DFT results

Crystal & Space group & System & Functional & Remark & Result \\
\hline
LaLiF4 & P4/mmm & - & PBEsol & - & V/N 13.9 Å³ per atom \\
PdMnO2 & R-3m & - & AM05 & - & computed band gap E$_g$ 0.00 eV \\
rhombohedral Al$_3$C$_4$Mo & R$\bar{3}$m & keeping the Ti$_3$MoC$_4$ lattice & HSE03 & - & electronic density of states near the Fermi level (within about 0.2 eV) 0.315 states/eV per atom \\
hexagonal Hg$_3$Ir$_2$Sc$_3$ & P$\bar{6}$2m & - & PBEsol & - & lowest ω$_{opt}$(Γ) (< 0 if imaginary) 53.59 cm^-1 \\
orthorhombic PbPt$_{10}$Si & Pmmm & - & r2SCAN & - & V/N 15.7 Å³ per atom \\
triclinic C₁₂H₈Br₂AuN₄ & P1̄, #2 & at 10 GPa & HSE06+D3(BJ) & - & computed band gap E$_g$ 0.00 eV \\
orthorhombic InO$_2$Tl & Ima2 & - & r2SCAN & - & E$_{form}$ -1.31 eV atom⁻¹ \\
tetragonal Fe$_{11}$MnNi$_2$Pd$_2$Pt$_4$ & I4mm & - & PBEsol & - & net spin moment 1.69 μB per atom \\
monoclinic MgPb$_3$S$_4$ & C2/m & +2% biaxial strain parallel to (001) & r2SCAN & - & computed band gap E$_g$ 1.24 eV \\
tetragonal CoNiPt$_4$ & P4/nmm & under +1.5% shear between [110] and [001] & EAM (force field) & - & ΔE vs. the undeformed cell 0.886 meV atom⁻¹; shear stress σ$_s$ 1.399 GPa \\
ZrPd8 & I4/mmm & - & PBEsol & - & lowest ω$_{opt}$(Γ) (< 0 if imaginary) 127.2 cm^-1 \\
B2 CuZn & - & +1.5% biaxial strain parallel to (111) & PET-OMAD-S (machine-learned potential) & - & ΔE vs. the undeformed cell 4.587 meV atom⁻¹; mean biaxial stress (tension positive) 3.871 GPa \\
Pb2MgSeTe2 & I4/mmm & - & PET-OMat-S (machine-learned potential) & - & lowest ω$_{opt}$(Γ) (< 0 if imaginary) -131.8 cm^-1 \\
monoclinic MoSeTe & Pm & (001)-plane biaxial strain: -1.5%, cell clamped out of plane & MS1 & - & electronic density of states near the Fermi level (within about 0.4 eV) 0.267 states/eV per atom \\
trigonal S$_4$Se$_6$Sn$_3$Zr$_2$ & P3m1 & - & r2SCAN+D3(BJ) & - & computed band gap E$_g$ 0.63 eV \\
tetragonal FeMnZn$_2$ & I4/mmm & 3 GPa & PBEsol & - & electronic density of states near the Fermi level (within about 0.2 eV) 0.606 states/eV per atom; average Fermi velocity 4.166 10⁵ m/s; spin polarization near the Fermi level -35.49 %; Hill-averaged shear modulus G$_H$ 74.53 GPa; VRH Young's modulus 193.0 GPa; elastic constant C$_{11}$ 203.0 GPa \\
tetragonal NbSn & I4/mmm & -0.8% [001] uniaxial strain & r2SCAN & - & average Poisson strain 0.182 % \\
rhombohedral C$_3$HfTa$_2$V & R3m & - & r2SCAN & - & V/N 12.1 Å³ per atom \\
CaHfS3 & R-3 & - & r2SCAN & - & E$_{form}$ -2.05 eV atom⁻¹ \\
ordered GeSe$_{0.5}$Te$_{0.5}$ & - & 2D sheet & LDA & doubtful & ionization potential (IP) 4.31 eV \\
rhombohedral Ag$_6$Ta$_7$ & R$\bar{3}$m & - & PBEsol & - & lattice parameter along the a axis 5.184 Å; c-axis length 28.74 Å; mass per unit volume 14.25 g/cm3; average distance from each atom to its closest neighbor 2.688 Å \\
C5Cl3BrOS & P21/c & - & rVV10 & doubtful & harmonic mean of the directional hole effective masses 4.750 mₑ \\
triclinic C$_2$N$_2$Se$_2$Sn & P$\bar{1}$ & 1 GPa & rev-vdW-DF2 & - & V/N 19.9 Å³ per atom \\
rhombohedral H$_4$I$_4$SeSn$_4$Te$_3$ & R3m & - & SCAN+rVV10 & - & computed band gap E$_g$ 0.30 eV \\